Calculated properties

We ran PBEsol+DMFT on FeS2I [C2/m] and found that its largest persistent d-electron local moment in the paramagnet is 0.596 μB, its instantaneous d-shell moment (maximum over sites) is 1.667 μB and its quasiparticle mass enhancement is 1.559.

We ran PBEsol+DMFT on tetragonal CoAu6Al [No. 123] (remark: not the ground state) and found that its largest persistent d-electron local moment in the paramagnet is 1.884 μB and its instantaneous d-shell moment (maximum over sites) is 1.964 μB.

We ran PBEsol+DMFT on tetragonal FeCo2Ge [No. 123] (+0.8% biaxial strain in the (001) plane) and found that its largest persistent d-electron local moment in the paramagnet is 2.467 μB and its instantaneous d-shell moment (maximum over sites) is 2.686 μB.

We ran PBEsol+DMFT on rhombohedral Sr2CoGe [No. 160] and found that its largest persistent d-electron local moment in the paramagnet is 0.323 μB, its instantaneous d-shell moment (maximum over sites) is 1.412 μB and its quasiparticle mass enhancement is 1.308.